compound, space group, case, functional, remark, result
cubic GaAs (gallium arsenide), F4̄3m, "slip by 1/2[11̄0] on the (111) plane, in the shuffle set, under 3% tensile strain along the plane's normal, counting the work against that constant stress", HSE06 on r²SCAN geometries, not checked against measurements; the cell has little or no gap, unstable stacking fault energy (relaxed only along the normal) 1313 mJ/m²
the reaction CoCp(CO)2(g) + 2/3 Si3H8(g) → CoSi2(s) + 5/2 C2H2(g) + 2 CO(g) + 8/3 H2(g), -, -, optB88-vdW//rev-vdW-DF2, "this method missed its lab check, putting depositions too far uphill", electronic reaction energy 5.17 eV; reaction free energy with each gas at 1 bar (200 °C) 1.25 eV; reaction free energy with each gas at 1 bar (300 °C) 0.53 eV; reaction free energy with each gas at 1 bar (400 °C) -0.20 eV
non-crystalline Hf₀.₅Zr₀.₅O₂ layer over a non-crystalline SiO₂ underlayer, -, Si atom (bonded to 4 O at 1.58 to 1.64 Å; 5.3 Å into the amorphous SiO2 from the interface) in a stack, HSE06 ΔSCF, atoms' shifts narrowly missed their lab check; one small model of the interface; the frozen core made Si's shifts 12% too large in test molecules, core-level Si 2p binding-energy shift (relative to the mean line inside the amorphous SiO2) 0.00 eV
gaseous GaCl(OH), -, name: chloro(hydroxo)gallium, B2GP-PLYP-D3(BJ)//ωB97X-D3(BJ), not checked against measurements, vertical ionization energy 9.01 eV; adiabatic ionization energy 7.94 eV; vertical electron affinity 1.95 eV; adiabatic electron affinity 2.63 eV; anion vertical detachment energy 3.29 eV
underdense amorphous InGaZnO₄ of density 4.75 g/cm³, -, "H atom (neighbours Ga at 1.54 Å (which has 3 O); nearest O at 2.62 and 2.85 Å) at an O vacancy holding one H (charge -1; as H on metal; the missing O was bonded to 1 In, 1 Ga and 1 Zn; nearest metals In at 1.7 Å, Zn at 1.8 Å, Ga at 2.3 Å, In at 3.7 Å and In at 4.2 Å)", LAK on r²SCAN geometries, "such values missed their lab check, which had only other elements; a learned potential made the glass; metals trap two of the electrons, and in HSE06 such forms are almost never as stable as charge +1", quadrupole coupling C_Q of ²H 0.082 MHz; field-gradient asymmetry η 0.07
bare m-HfO₂(001) surface, -, "etch step *Hf + *OH + HBr(g) → *Hf-Br + H2O(g) (HBr turning OH into H2O; once the site has reacted with 1 HBr), 1.06 nm² cell", RPBE//r²SCAN+rVV10, "not checked against measurements; a higher saddle may lie on the way; a lower path may exist; the reference surface relaxed to a lower form; the saddle covers only a later part of the step; the saddle covers only part of the step; the surface is metastable, as it has a lower form", reverse barrier (from the adsorbed products) 0.39 eV
gaseous GaMe2(NMe2), -, name: (dimethylamido)dimethylgallium, binary-encounter-Bethe (BEB) theory on Hartree-Fock orbitals with an ωB97M-V threshold, not checked against measurements, "electron-impact ionization rate coefficient (Maxwellian electrons, kT = 2 eV) 5.9e-16 m³/s; electron-impact ionization rate coefficient (Maxwellian electrons, kT = 3 eV) 3.9e-15 m³/s; electron-impact ionization rate coefficient (Maxwellian electrons, kT = 5 eV) 2.3e-14 m³/s; electron-impact ionization rate coefficient (Maxwellian electrons, kT = 10 eV) 1.2e-13 m³/s"
the aqueous cleavage of the Al-O bond of [Al(OH)3-OSi(OH)3]⁻ (a cluster model of a silicate of Al) by HF with H3O⁺, -, "3 further explicit waters, etchant at 1 mol/L, its parts already together, a path on which the metal first binds the new group", LC-ωPBE-D3(BJ)/SMD//B3LYP-D4, "this method missed its lab check; the change with temperature is unreliable; the metal has fewer neighbors than in many solids, so may react far more easily than its film; the metal may hold too few waters; ωB97M-V's barriers on metals are below measured ones; forms with a further bridge, which can be much lower, were left out", "log10 of the Eyring rate per bond in s⁻¹ (80 °C, 1 mol/L of preassociated etchant) 5.8"
H-terminated Si₀.₅Ge₀.₅(100)-(2×1) (one H per dimer atom), -, "reaction Mo(CO)6 → Mo(CO)5* + CO, 1.22 nm² cell, gas at 10 Pa", transition-state theory on rev-vdW-DF2//r²SCAN+rVV10, not checked against measurements; one random arrangement of the alloy, Arrhenius activation energy of desorption of the gaseous product (250 °C) 0.10 eV; log10 of the rate constant of desorption of the gaseous product in s⁻¹ (250 °C) 12.9
Mo(110) (clean surface), -, "Si atom (bonded to O and 3 C) of intact adsorbed SiMe3(OMe), coverage 0.89 per nm²", r²SCAN ΔSCF on r²SCAN+rVV10 geometries, not checked against measurements, "initial-state part of the Si 2p3/2 shift (relative to Si bonded to O and 3 C in gaseous SiMe3(OMe), after adding the adsorbate-free surface's work function) 1.91 eV"
chlorine substituting for silicon at the Σ5 (310)[001] symmetric tilt grain boundary in fluorite NiSi₂, -, one solute atom per 0.92 nm², DFT-PBEsol, not checked against measurements; the fracture surfaces are metastable; the cut leaves faces that lie above the crystal's plain ones, Rice-Wang change in the work of separation per solute atom (negative if embrittling) (solute at its most stable site on either fracture surface) -2.41 eV
Si, -, "silicon-vacancy-assisted migration of silicon-site tin, path: the lowest for long-range travel, charge -1", DFT-r2SCAN, this method missed its lab check, lowest principal value of the saddle's elastic dipole less the ground state's orientation average (positive if it expands the crystal) -15.8 eV; middle principal value of the saddle's elastic dipole less the ground state's orientation average (positive if it expands the crystal) 1.1 eV; highest principal value of the saddle's elastic dipole less the ground state's orientation average (positive if it expands the crystal) 7.0 eV
bare TiN (100) substrate, -, "C atom (in C4H12NSi; bonded to 3 H and Si; one of 2 alike) of the adsorbed product of the step SiMe2(NMe2)2 → SiMe2(NMe2)* + NMe2*, coverage 0.86 per nm²", r²SCAN ΔSCF on r²SCAN+rVV10 geometries, "its lab check passed, but had no case like this; the product may have lower forms; the hole is probably overscreened in this small cell", "core-level C 1s binding energy (from the Fermi level, calibrated to one measured line) 284.79 eV"
wurtzite ZnO, P63mc, interstitial Co, DFT-r2SCAN, -, Bader charge of the Co atom (defect charge +3) 1.46 e; Bader charge of the Co atom (defect charge +2) 1.21 e; Bader charge of the Co atom (defect charge +1) 0.70 e
gaseous (hexafluoroacetylacetonato)(vinyltrimethylsilane)copper (Cu(hfac)(vtms)), -, "C atom (bonded to 2 H, C and Cu), isolated molecule", r²SCAN ΔSCF on r²SCAN+rVV10 geometries, "its lab check passed, but lacked some of these elements", "core-level C 1s binding energy (from the vacuum level, calibrated to one measured line) 290.66 eV; core-level C 1s binding-energy shift (relative to C bonded to 4 H in gaseous CH4) -0.18 eV; initial-state part of the C 1s shift (relative to C bonded to 4 H in gaseous CH4) 1.47 eV; final-state (screening) part of the C 1s shift (relative to C bonded to 4 H in gaseous CH4) -1.65 eV"
beta-Si₃N₄, P6₃/m, "germanium dopant on a silicon site (Ge_Si), net spin 0 μB at charge 0 and 1 μB at charge -1", HISS + one-dimensional multiphonon theory with HSE06 coupling, "one charge is never the lowest (negative U); the carrier changes its orbital on the way; from an extrapolated curve; such values missed their lab check badly, and real capture can be far faster", direct multiphonon capture cross-section at 300 K (electron capture at charge 0) 3.9e-18 cm²
benzotriazole adsorbed on α-quartz SiO2(0001) with 9.7 geminal silanols per nm², -, "coverage 0.70 per nm², intact", RPBE-D3//r²SCAN+rVV10, the same calculation in r2SCAN+rVV10 missed its lab check, adsorption energy (negative if bound) -0.65 eV
an isolated pair of neutral V and Kr atoms, -, "lowest electronic state found, head-on collision, by centre-of-mass energy", scalar-relativistic CCSD(T), not checked against measurements, distance of closest approach (at 1000 eV) 0.559 Å
individual Mo adatom on top of the second pseudomorphic Mo layer on W(110), -, -, r²SCAN+rVV10, the added element's arrangement is assumed, distance to the nearest Mo atom (at its lowest site) 2.38 Å; height above the clean surface's outermost atom (at its lowest site) 1.80 Å; Bader charge (at its lowest site) -0.12 e; magnitude of its Hirshfeld spin moment (at its lowest site) 0.00 μB
"vacancy-compensated La-doped Pca2₁ ZrO₂, La on 6.25% of cation sites and vacancies on 1.56% of O sites", -, "(001) film at +2% biaxial strain, one quasi-random Zr30La2O63 cell", r²SCAN+rVV10, -, mean Born effective charge of La 4.28 e; mean Born effective charge of Zr 5.34 e; mean Born effective charge of O -2.68 e
ZrSiO₄ (amorphous), -, "reaction Si-O + H2O → Si-OH + H-O of one molecule with one Si-O bond, at one 1.62 Å bond picked for a low product, with the attacked Si bonded to 4 O, and the leaving O to 1 Si and 2 Zr at angles of 90° and 171° to the bond", rev-vdW-DF2 on r²SCAN+rVV10 geometries, "barely checked against measurements; a learned potential made the glass; other bonds change too; probably about 0.2 eV too low, to judge by coupled cluster on molecules; the search is unsure in glasses with a metal; the attacked bond doesn't fully break; a higher saddle may lie on the way", transition-state energy (relative to the free gas and the empty glass) 0.36 eV
an adatom of Na on free-standing monolayer InSe, -, -, DFT-HSE06, depends on the cell's size; the carrier is lower when delocalised; such values missed their lab check, transition level above valence band (0/-1) 2.76 eV; transition level below conduction band (0/-1) -0.50 eV; transition level relative to the vacuum level (0/-1) -3.67 eV
α-Al₂O₃, R3̄c, "germanium dopant on an aluminum site (Ge_Al), in its lowest form at each charge", DFT-r2SCAN, not checked against measurements, transition level above valence band (+1/-1) 4.81 eV; pressure coefficient of the transition level's height above the valence band (+1/-1) 33 meV/GPa; pressure coefficient of the transition level's depth below the conduction band (+1/-1) 17 meV/GPa
Si–O bond scission by the HF₂⁻ ion in water for the SiH₂(OH)–OSiH₃ cluster model of hydrogen silsesquioxane (HSQ), -, "3 further explicit waters, etchant at 1 mol/L, associative path", DLPNO-CCSD(T)/CBS//B3LYP-D4 plus ωB97M-V/SMD solvation, this method missed its lab check; the change with temperature is unreliable, "log10 of the Eyring rate per bond in s⁻¹ (80 °C, 1 mol/L of etchant) 4.6"
gas-phase reaction AsH2(NHMe) → AsH2 + NHMe, -, -, ωB97M(2)//PBE0-D3(BJ), not checked against measurements, bond dissociation enthalpy at 298 K 256.2 kJ/mol
"amorphous mixed oxide of indium, gallium and zinc in the atomic proportions 1:3:2", -, "O atom (bonded to 3 Ga and 1 Zn; 3.53 Å from the defect) at interstitial H (charge -1; as a hydroxyl; nearest metals Zn at 2.6 Å, Ga at 2.6 Å, Ga at 2.7 Å, In at 3.3 Å and In at 3.3 Å)", DFT-r2SCAN, "such values missed their lab check; a learned potential made the glass; metals trap two of the electrons, and in HSE06 such forms are almost never as stable as charge +1", quadrupole coupling C_Q of ¹⁷O -2.02 MHz; field-gradient asymmetry η 0.72
Ta-terminated rock-salt TaN(111) / C11b MoSi2(110) junction, -, "listed from the bottom up, matched at 7:3 surface cells, strained by up to 2.6%, each crystal's close-packed rows turned from the last one's by 19°", DFT-PBEsol, the same calculation in r2SCAN missed its lab check; an idealized interface, work of adhesion (between the lower TaN and the upper MoSi2) 4.98 J/m²
non-crystalline In-Zn oxide of metal composition In:Zn = 1:3, -, "O atom (bonded to 1 In and 3 Zn at 1.94 to 2.09 Å), defect-free, quenched sample 4", LAK on r²SCAN geometries, "such values missed their lab check; a learned potential made the glass; the sign means little, as η is near 1", quadrupole coupling C_Q of ¹⁷O -1.66 MHz
O vacancy in the vicinity of the a-SiO₂/a-Al₂O₃ interface, -, "5.4 Å into the amorphous Al2O3 from interface 2, at a site bonded to 2 Al", DFT-HSE06, one site in one model, "net spin moment (charge state +1) 1 μB; shortest distance across the vacancy, Al-Al (charge state +1) 2.99 Å; largest Hirshfeld spin of one atom, on Al (charge state +1) 0.42 μB"
diffusion of the Ti self-interstitial along the coherent interface of C54 TiSi2(001) with O-terminated α-quartz SiO2(0001), -, "matched at 1:1 surface cells, rotated by 0.1°, SiO2 strained by -2.9% and -3.4%, with a the shortest axis and c the longest", DFT-r2SCAN, "this method missed its lab check; an idealized interface; metastable, as the host can rebuild around the defect; a path might leave an antisite behind; not relaxed in its magnetic state; may depend on the cell's width", "migration barrier (along [110]) 1.45 eV; migration barrier (in the plane, perpendicular to [110]) 1.45 eV; migration barrier in the easiest direction minus the bulk's 0.38 eV; migration barrier in the easiest direction minus the bulk's, plus the segregation energy -2.70 eV"
gas-phase ligand exchange Rh(acac)3 + BH3 → RhH(acac)2 + BH2OC(CH3)(CHC(CH3)(O)), -, acac: acetylacetonate, ωB97M-V//ωB97X-D3(BJ), not checked against measurements, "transition-state enthalpy at 298 K (relative to the separated reactants, singlet path, step 2 of 2) -32.9 kJ/mol"
gas-phase reaction Si(vinyl)F3 → SiF3 + vinyl, -, -, PBE0-D3(BJ), not checked against measurements, bond dissociation enthalpy at 298 K 435.1 kJ/mol; reaction entropy at 298 K and 1 bar 175 J/(mol K)